DFT results

Within r²SCAN, an O atom (bonded to 2 Ga; to 2 Ga and 1 Zn without the defect; 3.88 Å from the defect) at interstitial H (charge +1; as a hydroxyl; nearest metals Ga at 2.3 Å, Ga at 2.6 Å, In at 2.7 Å, Ga at 2.9 Å and Ga at 3.1 Å) in underdense amorphous InGaZnO4 of density 4.75 g/cm³ (remark: not checked against measurements; a learned potential made the glass; includes a lasting rearrangement of the glass; without the cell's charged background, about 0.2 eV higher per unit of positive charge; with the core hole its sign may differ) is found to have an O 1s binding energy shift in the initial-state approximation, relative to the O mean in the pristine film of -0.88 eV and an initial-state O 1s core-level binding energy shift relative to the same atom in the defect-free structure of -0.20 eV.